Relaxed structures from a DFT study of TiCpCl3 adsorbed on Al-terminated Al3Ti(110) precovered with 2.9 CH3CH(CH2)CH3 per nm²

They can include metastable forms and reference structures, such as a clean host or a free molecule. Learned potentials proposed many of the starting structures, and made any amorphous part.

A slab (Al66C21Cl3H41Ti19), relaxed in rev-vdW-DF2 with the first 48 atoms held:
150
Lattice="10.842 0 0 -2.7105 12.9145 0 0 0 32.5" pbc="T T F"
Al 1.355 2.152 6
Al 4.066 2.152 6
Al 6.776 2.152 6
Al 9.487 2.152 6
Al -1.355 6.457 6
Al 1.355 6.457 6
Al 4.066 6.457 6
Al 6.776 6.457 6
Al -1.355 10.762 6
Al 1.355 10.762 6
Al 4.066 10.762 6
Al 6.776 10.762 6
Al 0 0 7.355
Ti 2.71 0 7.355
Al 5.421 0 7.355
Ti 8.132 0 7.355
Ti 0 4.305 7.355
Al 2.71 4.305 7.355
Ti 5.421 4.305 7.355
Al 8.132 4.305 7.355
Al 0 8.61 7.355
Ti 2.71 8.61 7.355
Al 5.421 8.61 7.355
Ti 8.132 8.61 7.355
Al 1.355 2.152 8.71
Al 4.066 2.152 8.71
Al 6.776 2.152 8.71
Al 9.487 2.152 8.71
Al -1.355 6.457 8.71
Al 1.355 6.457 8.71
Al 4.066 6.457 8.71
Al 6.776 6.457 8.71
Al -1.355 10.762 8.71
Al 1.355 10.762 8.71
Al 4.066 10.762 8.71
Al 6.776 10.762 8.71
Ti 0 0 10.066
Al 2.71 0 10.066
Ti 5.421 0 10.066
Al 8.132 0 10.066
Al 0 4.305 10.066
Ti 2.71 4.305 10.066
Al 5.421 4.305 10.066
Ti 8.132 4.305 10.066
Ti 0 8.61 10.066
Al 2.71 8.61 10.066
Ti 5.421 8.61 10.066
Al 8.132 8.61 10.066
Al 4.061 2.157 11.336
Al 9.483 2.155 11.318
Al 4.06 6.46 11.326
Al 9.482 6.46 11.334
Al -1.333 10.761 11.409
Al 1.377 10.768 11.413
Al 4.087 10.761 11.407
Al 6.797 10.768 11.41
Al 1.346 2.149 11.488
Al 6.771 2.148 11.489
Al 1.349 6.455 11.495
Al 6.767 6.457 11.493
Ti -0.05 4.306 12.736
Ti 5.372 4.304 12.735
Ti 5.452 12.905 12.749
Ti 2.736 8.626 12.762
Ti 8.158 8.628 12.762
Ti 0.033 12.912 12.758
Al 0.036 0.019 12.959
Al 5.458 0.025 12.965
Al 2.647 4.309 12.988
Al 8.067 4.316 12.993
Al 0.031 8.597 12.979
Al 5.45 8.602 12.972
Al 4.067 2.161 13.938
Al 9.483 2.158 13.907
Al 4.051 6.461 13.925
Al 9.474 6.46 13.935
Al -1.33 10.787 14.072
Al 1.378 10.759 14.073
Al 4.089 10.788 14.067
Al 6.799 10.76 14.073
Al 1.361 2.175 14.338
Al 6.755 2.207 14.347
Al 6.771 6.504 14.343
Al 1.341 6.477 14.36
H 5.109 8.624 16.11
H 9.048 1.502 16.239
H -0.429 8.455 16.162
C 6.906 1.793 16.329
C 1.164 1.924 16.333
C 6.611 6.297 16.348
H 6.538 0.748 16.37
H 0.428 1.099 16.399
H 8.685 3.964 16.378
H 4.447 6.209 16.373
C 1.357 6.327 16.38
H 3.62 3.252 16.489
H 6.836 5.228 16.503
H 1.733 5.302 16.56
H -0.774 5.994 16.585
H 2.984 0.805 16.694
H 0.658 2.819 16.742
H 7.421 6.864 16.845
H 2.123 7.013 16.789
H 6.185 2.406 16.899
C 8.297 1.893 16.97
C 5.268 6.635 17.006
C 0.032 6.538 17.128
C 5.051 8.144 17.101
C 2.379 1.582 17.206
C -0.345 8.02 17.173
C 8.666 3.338 17.287
C 3.264 2.807 17.438
H 4.071 8.386 17.543
H -1.306 8.182 17.689
H 0.434 8.582 17.715
H 5.825 8.599 17.74
H 9.655 3.402 17.762
H 1.91 10.458 17.872
H 4.149 2.554 18.043
H 2.703 3.593 17.972
H 7.931 3.779 17.981
H 5.538 12.872 17.987
C 8.441 1.017 18.216
H 5.271 4.887 18.316
H 1.338 0.082 18.411
C 5.133 5.977 18.383
H 0.364 4.9 18.54
C 0.09 5.966 18.549
C 1.92 1.006 18.552
H 9.455 1.088 18.641
H 3.338 12.631 18.572
H 4.145 6.174 18.829
C 1.796 11.029 18.792
H 7.73 1.337 18.998
H 1.277 1.732 19.078
H -0.882 6.063 19.061
H 5.898 6.376 19.07
H 0.846 6.501 19.145
H 2.775 0.777 19.205
C 2.554 12.167 19.163
H 0.205 9.898 19.889
C 0.9 10.732 19.856
Cl 5.184 10.655 19.886
Cl 2.711 8.241 20.433
C 2.149 12.56 20.463
Ti 3.112 10.421 20.674
C 1.119 11.675 20.887
H 5.286 0.454 21.051
H 0.623 11.694 21.853
Cl 3.36 10.69 22.867

A slab (Al66C16H36Ti18), relaxed in rev-vdW-DF2 with the first 48 atoms held:
136
Lattice="10.842 0 0 -2.7105 12.9145 0 0 0 32.5" pbc="T T F"
Al 1.355 2.152 6
Al 4.066 2.152 6
Al 6.776 2.152 6
Al 9.487 2.152 6
Al -1.355 6.457 6
Al 1.355 6.457 6
Al 4.066 6.457 6
Al 6.776 6.457 6
Al -1.355 10.762 6
Al 1.355 10.762 6
Al 4.066 10.762 6
Al 6.776 10.762 6
Al 0 0 7.355
Ti 2.711 0 7.355
Al 5.421 0 7.355
Ti 8.132 0 7.355
Ti 0 4.305 7.355
Al 2.71 4.305 7.355
Ti 5.421 4.305 7.355
Al 8.132 4.305 7.355
Al 0 8.61 7.355
Ti 2.711 8.61 7.355
Al 5.421 8.61 7.355
Ti 8.131 8.61 7.355
Al 1.355 2.152 8.71
Al 4.066 2.152 8.71
Al 6.776 2.152 8.71
Al 9.487 2.152 8.71
Al -1.355 6.457 8.71
Al 1.355 6.457 8.71
Al 4.066 6.457 8.71
Al 6.776 6.457 8.71
Al -1.355 10.762 8.71
Al 1.355 10.762 8.71
Al 4.066 10.762 8.71
Al 6.776 10.762 8.71
Ti 0 0 10.066
Al 2.711 0 10.066
Ti 5.421 0 10.066
Al 8.132 0 10.066
Al 0 4.305 10.066
Ti 2.71 4.305 10.066
Al 5.421 4.305 10.066
Ti 8.132 4.305 10.066
Ti 0 8.61 10.066
Al 2.711 8.61 10.066
Ti 5.421 8.61 10.066
Al 8.131 8.61 10.066
Al 4.059 2.153 11.336
Al 9.479 2.158 11.32
Al 4.068 6.457 11.375
Al 6.774 6.456 11.402
Al 9.482 6.464 11.353
Al -1.34 10.761 11.368
Al 4.088 10.76 11.371
Al 6.796 10.771 11.405
Al 6.767 2.137 11.495
Al 1.345 2.154 11.493
Al 1.351 6.46 11.491
Al 1.373 10.763 11.491
Ti -0.044 4.322 12.742
Ti 5.451 12.906 12.746
Ti 5.394 4.312 12.755
Ti 2.756 8.612 12.757
Ti 8.142 8.616 12.764
Ti 0.012 12.909 12.751
Al 5.447 8.611 12.95
Al 0.026 0.038 12.957
Al 2.662 4.338 13.003
Al 8.087 4.278 12.961
Al 0.039 8.612 12.99
Al 2.73 12.89 12.999
Al 4.061 2.147 13.934
Al 9.494 2.177 13.91
Al 9.453 6.442 13.967
Al 4.084 6.482 14.006
Al 4.112 10.745 14.003
Al -1.362 10.797 13.996
Al 6.767 6.458 14.052
Al 6.792 10.762 14.057
Al 6.76 2.197 14.328
Al 1.351 2.203 14.351
Al 1.34 6.481 14.399
Al 1.384 10.712 14.377
H -1.026 7.718 16.235
C 1.182 1.905 16.348
C 7.106 1.913 16.309
H 3.524 12.009 16.312
H 7.598 0.925 16.361
H 0.456 1.069 16.416
H 8.839 3.223 16.406
H 3.611 3.282 16.433
H 6.76 4.652 16.367
C 1.371 6.348 16.423
C 1.175 10.583 16.391
H 3.045 0.824 16.538
H 0.475 9.735 16.516
H -0.477 5.239 16.618
H 2.104 5.54 16.614
H 0.634 11.479 16.748
H 6.137 1.802 16.828
H 0.683 2.78 16.806
H 1.829 7.272 16.824
H 3.044 9.567 16.785
C 7.964 2.955 17.042
C 2.453 1.548 17.136
C 0.059 6.043 17.168
C -0.854 7.269 17.231
C 7.176 4.24 17.302
C 2.427 10.363 17.253
C 3.262 11.639 17.319
C 3.325 2.781 17.377
H 9.003 7.024 17.658
H 7.804 5.013 17.77
H 2.693 12.446 17.812
H 4.252 2.52 17.911
H -0.401 8.054 17.858
H 4.201 11.494 17.877
H 2.784 3.525 17.986
H 6.327 4.039 17.977
H 9.135 1.491 18.166
H -1.178 12.862 18.307
C 8.518 2.383 18.353
C 2.112 0.871 18.469
H 0.894 4.59 18.579
C 0.324 5.531 18.59
H 1.521 8.947 18.656
C 2.067 9.901 18.67
H 9.14 3.121 18.884
H 3.022 0.606 19.032
H 7.692 2.089 19.02
H 1.506 1.542 19.1
H -0.618 5.35 19.134
H 0.907 6.271 19.162
H 1.427 10.649 19.166
H 2.97 9.764 19.287
